When Ag2MnO2 (R-3m) (transition: Néel) is calculated with PBE, the energy of disordered spins above the order is 72 meV per spin, the share of their size that disordered spins keep is 100 % and the change of pressure as the spins disorder is 0.2 GPa.